First-principles data

At the DFT (r2SCAN) level, Sc2GeTe4 in C2/m shows a calculated VBM–CBM gap of 1.07 eV.
According to hybrid DFT (HSE06), triclinic RuZnLaBaO6 in P1 has a calculated VBM–CBM gap of 2.65 eV.